Simulation summary

Calculations on wurtzite InSb (P63mc) (-1% biaxial strain in the (11-20) plane) with revPBE+D3(BJ) yield a lowest ω_opt(Γ) (< 0 if imaginary) of 19.56 cm⁻¹.
Calculations on S10 Ta3 V1 (Pm, #6) with PET-MAD-S 1.6 (machine-learned potential) yield a lowest ω_opt(Γ) (< 0 if imaginary) of -118.6 cm⁻¹.
Calculations on ordered Sn₀.₅Si₀.₅C (P6₃mc, #186) with DFT (PBE) yield a lowest ω_opt(Γ) (< 0 if imaginary) of 83.81 cm⁻¹.
Calculations on Al2 Cd3 O6 (R3m, #160) with MACE-MPA-0 (machine-learned potential) yield a lowest ω_opt(Γ) (< 0 if imaginary) of 22.05 cm⁻¹.
With DFT (LDA), we obtain for ordered Ta₀.₅Nb₀.₅C (P6̄m2, #187) (+0.8% isotropic strain within the (0001) plane) a lowest ω_opt(Γ) (< 0 if imaginary) of 208.2 cm⁻¹.
With DFT (PBE), we obtain for ordered Cs₀.₅Na₀.₅F (R3̄m, #166) a lowest ω_opt(Γ) (< 0 if imaginary) of 70.55 cm⁻¹, a mean clamped-ion dielectric constant of 2.236, a direction-averaged n(0) of 1.495 and a double refraction (ne − no) of -0.027.
Calculations on Ca1 Nb2 O6 Ta1 (Amm2, #38) with SevenNet-l3i5 (machine-learned potential) yield a lowest ω_opt(Γ) (< 0 if imaginary) of 43.73 cm⁻¹.
With DFT (PBE), we obtain for chalcopyrite silver indium diselenide a lowest ω_opt(Γ) (< 0 if imaginary) of 28.13 cm⁻¹.
Calculations on GaAlNP (Pmc21) with DFT (PBEsol) yield a lowest ω_opt(Γ) (< 0 if imaginary) of 102.0 cm⁻¹.
With SevenNet-l3i5 (machine-learned potential), we obtain for WC-type vanadium mononitride (P6̄m2, #187) (+2% uniaxial strain parallel to [11̄00]) a lowest ω_opt(Γ) (< 0 if imaginary) of 443.5 cm⁻¹.
With DFT (PBEsol), we obtain for Be1 Ga1 Pt2 (Fm3̄m, #225) a lowest ω_opt(Γ) (< 0 if imaginary) of 96.24 cm⁻¹.
With PET-OMat-S (machine-learned potential), we obtain for Al2 Ni1 Ru1 (P4/mmm, #123) (+3% isotropic strain within the (001) plane) a lowest ω_opt(Γ) (< 0 if imaginary) of 141.9 cm⁻¹.
Calculations on Mo1 S4 Ta1 (P6̄m2, #187) with PBE+D3(BJ) yield a lowest ω_opt(Γ) (< 0 if imaginary) of 27.22 cm⁻¹.
With MACE-MPA-0 (machine-learned potential), we obtain for STO (R3m, #160) a lowest ω_opt(Γ) (< 0 if imaginary) of 105.2 cm⁻¹.
Calculations on lanthanum digermanide (P6/mmm, #191) with PET-OMat-S (machine-learned potential) yield a lowest ω_opt(Γ) (< 0 if imaginary) of 39.41 cm⁻¹.
Calculations on HfRuN2 (P-3m1) with PET-OMat-S (machine-learned potential) yield a lowest ω_opt(Γ) (< 0 if imaginary) of -364.3 cm⁻¹.